Au4 Ba4 Sr1 in C2/m, No. 12 by r²SCAN => ωp 2.56 eV, vF,rms 3.84 ×10⁵ m/s, product of resistivity and mean free path 30.5 ×10⁻¹⁶ Ω m², minimum plasma energy ħω_p 2.44 eV, highest plasma frequency ωp in any direction 2.62 eV, resistivity–mean free path product along the best axis 29.2 ×10⁻¹⁶ Ω m²
As4 Cu1 Rh3 Sr2 in P-4m2, No. 115 by r²SCAN => main component Vzz of the EFG tensor at Sr -1.01 ×10²¹ V/m², EFG asymmetry (Sr) 0.05, magnitude of e²qQ/h at the Sr site 7.44 MHz, highest pure quadrupole resonance frequency of strontium 1.24 MHz, main component Vzz of the EFG tensor at Cu 1.20 ×10²¹ V/m², EFG asymmetry (Cu) 0.00
As6 Ca5 Sn2 in Pbam, No. 55 by r²SCAN+rVV10 => effective mass of electrons 0.20 m0
ScCm₂TaO₇ in Imma, No. 74 by r²SCAN => electron effective mass along [100] 0.78 m0, electron effective mass me* along the c direction 0.81 m0, effective mass of electrons along the crystallographic b axis 0.97 m0
Ba1 Pb3 S4 in Cmmm, No. 65 by r²SCAN+rVV10 => E_form -1.1 eV atom⁻¹
O7 Sc2 V2 in P-1, No. 2 by r²SCAN+U => elastic modulus c24 10.2 GPa, elastic modulus c25 7.7 GPa, elastic modulus c26 1.5 GPa, elastic modulus c34 1.6 GPa, elastic modulus c35 -25.2 GPa, elastic modulus c36 -9.4 GPa
Cm₃SbO₇ in Cmcm, No. 63 by r²SCAN => main component Vzz of the EFG tensor at Sb 13.5 ×10²¹ V/m², EFG asymmetry (Sb) 0.30, magnitude of e²qQ/h at the Sb site 178 MHz, highest pure quadrupole resonance frequency of antimony 52.4 MHz
Au1 Rh1 Ta1 in Imm2, No. 44 by r²SCAN => electronic DOS at the Fermi energy 0.41 per eV per atom
Li1 Pa1 Rb1 S3 in Cmcm, No. 63 by r²SCAN+rVV10 => normalized first moment of the occupied S 3p projected density of states about the VBM -3.44 eV
Al11 La1 Ni1 in C2/m, No. 12 by r²SCAN => electronic DOS at the Fermi energy 0.43 per eV per atom
S2 Se1 Sn3 in P-3m1, No. 164 by r²SCAN+rVV10 => number of electrons in occupied 5s states per Sn atom 1.9, occupied Sn 5s band center relative to the Fermi level -6.35 eV, number of electrons in occupied 5p states per Sn atom 1.7, number of electrons in occupied 4p states per Se atom 4.5, occupied Se 4p band center relative to the Fermi level -3.75 eV, number of electrons in occupied 3p states per S atom 4.6
Ca1 Ni4 P4 Y1 in P4/mmm, No. 123 by r²SCAN => unscreened free-carrier plasma energy ħω_p 4.17 eV, lowest plasmon excitation energy 18.85 eV, solar absorptivity of the opaque material 49 %, fraction of daylight transmitted by a 10-nm-thick film 34 %, spectral width of the hyperbolic regime 0.00 eV, mean ε2 over 800–2500 nm (interband only, no Drude term) 23